First-principles data

Compound	Symmetry	System	Theory	Remark	Result
VWSe4	P2_1/c	FM ordering	GGA-PBEsol	-	density of states within about 0.4 eV of the Fermi level 0.607 states/eV per atom; spin polarisation near the Fermi level -2.21 %; largest spin moment on one atom 1.085 μB
Co3CdMg2O6	P3m1	-	GGA-PBE	-	density of states within about 0.4 eV of the Fermi level 0.679 states/eV per atom; spin polarisation near the Fermi level -90.99 %; largest spin moment on one atom 2.598 μB
Sn6Re6Sc	P6/mmm	same cell size and shape as ScMn6Sn6	r²SCAN	-	density of states within about 0.4 eV of the Fermi level 0.756 states/eV per atom
CuAlCr4S8	F-43m	-	GGA-PBEsol	doubtful	density of states within about 0.4 eV of the Fermi level 0.136 states/eV per atom; spin polarisation near the Fermi level 27.92 %
WC2	P6_3/mmc	same cell size and shape as WB2	GGA-PBEsol	-	density of states within about 0.4 eV of the Fermi level 0.476 states/eV per atom
NbTa2VO8	Cmmm	-	GGA-PBEsol	-	density of states within about 0.4 eV of the Fermi level 0.485 states/eV per atom; spin polarisation near the Fermi level 23.40 %; largest spin moment on one atom 2.029 μB
WMo3N4	P63mc	+2% biaxial strain in the (0001) plane	r²SCAN	-	density of states within about 0.4 eV of the Fermi level 0.360 states/eV per atom; mean in-plane stress, positive in tension 10.72 GPa
CrMo7N8	Cm	-	r²SCAN	-	density of states within about 0.4 eV of the Fermi level 0.401 states/eV per atom
SnW3S5Se3	P3m1	-4.5% [11-20] uniaxial strain	DFT-LDA	-	density of states within about 0.4 eV of the Fermi level 0.167 states/eV per atom
pyrite-type PdSe2	-	+1.5% biaxial strain in (110), no Poisson relaxation	r²SCAN	-	density of states within about 0.4 eV of the Fermi level 0.576 states/eV per atom; energy relative to the unstrained cell 5.278 meV/atom; mean in-plane stress, positive in tension 2.712 GPa
As	Cmce	at 2 GPa	r²SCAN+rVV10	-	density of states within about 0.4 eV of the Fermi level 0.107 states/eV per atom
Cu12As4S13	I-43m	under biaxial strain of -1% in the (001) plane	GGA-PBEsol	-	density of states within about 0.4 eV of the Fermi level 0.336 states/eV per atom; energy relative to the unstrained cell 0.783 meV/atom; mean in-plane stress, positive in tension -0.718 GPa
W3TaS8	Cm	under biaxial strain of +2% in the (100) plane	DFT-LDA	doubtful	density of states within about 0.4 eV of the Fermi level 0.208 states/eV per atom
Ti2VMoSi8	C222	+4.5% shear strain between [100] and [001]	GGA-PBEsol	-	density of states within about 0.4 eV of the Fermi level 0.380 states/eV per atom
ordered Zr0.25Ti0.75Si2	Amm2	-	MS2	-	density of states within about 0.4 eV of the Fermi level 0.267 states/eV per atom
tetragonal Mo5Si3	I4/mcm	-	GGA-PBE	-	density of states within about 0.4 eV of the Fermi level 0.658 states/eV per atom
MoW2TaSe8	P3m1	under biaxial strain of -2.4% in the (0001) plane	PBE+D3(BJ)	-	density of states within about 0.4 eV of the Fermi level 0.230 states/eV per atom; energy relative to the unstrained cell 17.13 meV/atom; mean in-plane stress, positive in tension -5.772 GPa
Ni3CoSi2	Pmc2_1	shear strain of +1.5% between the [100] and [010] directions	SCAN	-	density of states within about 0.4 eV of the Fermi level 0.487 states/eV per atom
PdCuNi2Co2	P3m1	-2% [0001] uniaxial strain	GGA-PBE	-	density of states within about 0.4 eV of the Fermi level 1.170 states/eV per atom; spin polarisation near the Fermi level -67.64 %; largest spin moment on one atom 1.828 μB; energy relative to the unstrained cell 4.274 meV/atom; uniaxial stress, positive in tension -5.510 GPa
Ga3N2P	P3m1	under biaxial strain of -1% in the (0001) plane	GGA-PBE	-	density of states within about 0.4 eV of the Fermi level 0.059 states/eV per atom; energy relative to the unstrained cell 2.550 meV/atom; mean in-plane stress, positive in tension -2.593 GPa
MoWNb2O8	C2/m	under biaxial strain of +2.4% in the (100) plane	RPBE+U	-	density of states within about 0.4 eV of the Fermi level 0.342 states/eV per atom; spin polarisation near the Fermi level -47.22 %; largest spin moment on one atom 2.427 μB
ordered Hf0.125Ti0.875Si	Cm	-	GGA-PBE	-	density of states within about 0.4 eV of the Fermi level 0.403 states/eV per atom
VTi2HfO8	P2	+2% [010] uniaxial strain	GGA-PBE	doubtful	density of states within about 0.4 eV of the Fermi level 0.259 states/eV per atom; spin polarisation near the Fermi level 92.75 %
GaLiHf	P-6m2	-	AM05	-	density of states within about 0.4 eV of the Fermi level 0.589 states/eV per atom